Task: estimate the HSE06 (partly with r2SCAN force constants) + T-matrix and Boltzmann transport result for carbon-site gold in β-silicon carbide (charge +3, no free-carrier scattering, 1e20 defects/cm³) (remark: the same calculation in r2SCAN missed its lab check on dopants that give free carriers; the defect's scattering is probably a little low; from a small supercell, whose images affect the defect strongly).
Answer: thermal conductivity (lattice part, 200 K) 186 W/(m·K), thermal conductivity (lattice part, 400 K) 140 W/(m·K) and thermal conductivity (lattice part, 600 K) 109 W/(m·K)